Q: What does r²SCANh give for BaSr3Zr4O12 (I4mm)?
A: The formation energy per atom is -3.59 eV/atom.

Q: What does r2SCAN give for the ErCu2In(111) surface (Fm-3m)?
A: The surface energy σ is 1.42 J m-2.